{"compound": "a-InGaZnO4 (cooling rate 270 K/ps)", "system": "O atom (neighbours Ga at 1.83 Å (which has 3 O), In at 2.17 Å (6 O), In at 2.21 Å (5 O), In at 2.21 Å (6 O); 2.88 Å from the defect) at an O vacancy (charge +1; the missing O was bonded to 1 In, 1 Ga and 1 Zn; nearest metals Zn at 1.7 Å, Ga at 2.1 Å, In at 2.5 Å, Ga at 3.2 Å and Ga at 3.5 Å)", "method": "r²SCAN", "remark": "not checked against measurements; a learned potential made the glass; this form is never the stable one in HSE06", "isotropic hyperfine interaction constant of the ¹⁷O nucleus [MHz]": -50.7, "smallest-magnitude principal value of the ¹⁷O hyperfine tensor [MHz]": -38.3, "intermediate-magnitude principal component of the oxygen-17 hyperfine interaction [MHz]": -38.5, "largest-magnitude principal value of the ¹⁷O hyperfine tensor [MHz]": -75.3}